Computed values

Crystal  Space group  Theory  Result
TlFeP3O9  P1  r2SCAN+U  Bader volume averaged over Tl sites 30.5 Å^3; Bader volume averaged over Fe sites 9.4 Å^3; Bader volume averaged over P sites 3.0 Å^3; Bader volume averaged over O sites 16.6 Å^3
Gd₃Pt₅  P6̄2m, hexagonal  r2SCAN  Bader volume averaged over Gd sites 16.0 Å^3; Bader volume averaged over Pt sites 23.4 Å^3
Cs₃SrCd₂Br₉  P3̄m1, trigonal  r2SCAN+rVV10  Bader volume averaged over Cs sites 41.1 Å^3; Bader volume averaged over Sr sites 18.3 Å^3; Bader volume averaged over Cd sites 16.5 Å^3; Bader volume averaged over Br sites 39.8 Å^3
Ra₂NpS₆  P4₂/nmc, tetragonal  r2SCAN+rVV10  Bader volume averaged over Ra sites 29.6 Å^3; Bader volume averaged over Np sites 18.5 Å^3; Bader volume averaged over S sites 27.5 Å^3
TiOSCl6  P-1  r2SCAN+U+rVV10  Bader volume averaged over Ti sites 8.2 Å^3; Bader volume averaged over O sites 15.1 Å^3; Bader volume averaged over S sites 14.9 Å^3; Bader volume averaged over Cl sites 29.7 Å^3
CsU₂O₆  Imma, orthorhombic  r2SCAN+U  Bader volume averaged over Cs sites 41.9 Å^3; Bader volume averaged over U sites 14.9 Å^3; Bader volume averaged over O sites 17.2 Å^3
SrPtPoO6  P312  r2SCAN  Bader volume averaged over Sr sites 17.8 Å^3; Bader volume averaged over Pt sites 12.3 Å^3; Bader volume averaged over Po sites 12.8 Å^3; Bader volume averaged over O sites 15.3 Å^3
La₂Zn₃InAl₄  P4̄m2, tetragonal  r2SCAN  Bader volume averaged over La sites 23.6 Å^3; Bader volume averaged over Zn sites 23.4 Å^3; Bader volume averaged over In sites 27.5 Å^3; Bader volume averaged over Al sites 15.6 Å^3
BiGaHfO₅  C2/c, monoclinic  r2SCAN  Bader volume averaged over Bi sites 18.5 Å^3; Bader volume averaged over Ga sites 8.7 Å^3; Bader volume averaged over Hf sites 9.9 Å^3; Bader volume averaged over O sites 14.3 Å^3
HfZrMnFe  F-43m  r2SCAN  Bader volume averaged over Hf sites 16.5 Å^3; Bader volume averaged over Zr sites 15.5 Å^3; Bader volume averaged over Mn sites 18.8 Å^3; Bader volume averaged over Fe sites 19.3 Å^3
FeRhF  P2/m, monoclinic  r2SCAN  Bader volume averaged over Fe sites 10.0 Å^3; Bader volume averaged over Rh sites 16.3 Å^3; Bader volume averaged over F sites 10.6 Å^3
RbPbIO₆  P6₃22, hexagonal  r2SCAN  Bader volume averaged over Rb sites 27.4 Å^3; Bader volume averaged over Pb sites 14.7 Å^3; Bader volume averaged over I sites 8.7 Å^3; Bader volume averaged over O sites 16.8 Å^3
PdRuBr₆  C2/m, monoclinic  r2SCAN+rVV10  Bader volume averaged over Pd sites 17.7 Å^3; Bader volume averaged over Ru sites 14.2 Å^3; Bader volume averaged over Br sites 31.0 Å^3
RhIr₃Al₄  I4/mmm, tetragonal  r2SCAN  Bader volume averaged over Rh sites 19.8 Å^3; Bader volume averaged over Ir sites 23.3 Å^3; Bader volume averaged over Al sites 4.3 Å^3
Rh₃B₂  Fdd2, orthorhombic  r2SCAN  Bader volume averaged over Rh sites 14.8 Å^3; Bader volume averaged over B sites 6.7 Å^3
Hg2Ni2SF6  Fd-3m  r2SCAN+U  Bader volume averaged over Hg sites 19.1 Å^3; Bader volume averaged over Ni sites 9.1 Å^3; Bader volume averaged over S sites 19.3 Å^3; Bader volume averaged over F sites 13.1 Å^3
MgSnP₂O₇  P2₁/c, monoclinic  r2SCAN  Bader volume averaged over Mg sites 5.2 Å^3; Bader volume averaged over Sn sites 20.2 Å^3; Bader volume averaged over P sites 2.8 Å^3; Bader volume averaged over O sites 15.9 Å^3
Ba₄AlGe₃  Pmm2, orthorhombic  r2SCAN  Bader volume averaged over Ba sites 32.2 Å^3; Bader volume averaged over Al sites 31.9 Å^3; Bader volume averaged over Ge sites 37.6 Å^3
C₁₀H₁₂CuN₈O  P1̄, triclinic  r2SCAN+rVV10  Bader volume averaged over Cu sites 10.6 Å^3; Bader volume averaged over C sites 11.0 Å^3; Bader volume averaged over O sites 17.7 Å^3; Bader volume averaged over N sites 14.0 Å^3; Bader volume averaged over H sites 5.3 Å^3
Be  Im-3m  r2SCAN  Bader volume averaged over Be sites 7.2 Å^3
C₁₅H₁₆N₂O  Cc, monoclinic  r2SCAN+rVV10  Bader volume averaged over C sites 9.1 Å^3; Bader volume averaged over H sites 6.4 Å^3; Bader volume averaged over O sites 18.5 Å^3; Bader volume averaged over N sites 12.8 Å^3
Ca₂GaSn₄  I4/mmm, tetragonal  r2SCAN  Bader volume averaged over Ca sites 15.1 Å^3; Bader volume averaged over Ga sites 25.1 Å^3; Bader volume averaged over Sn sites 34.4 Å^3
CsScGe₂Br₈  P3̄, trigonal  r2SCAN+rVV10  Bader volume averaged over Cs sites 39.0 Å^3; Bader volume averaged over Sc sites 10.3 Å^3; Bader volume averaged over Ge sites 20.6 Å^3; Bader volume averaged over Br sites 36.9 Å^3
InAs  P4₂/mnm, tetragonal  r2SCAN+rVV10  Bader volume averaged over In sites 24.4 Å^3; Bader volume averaged over As sites 34.9 Å^3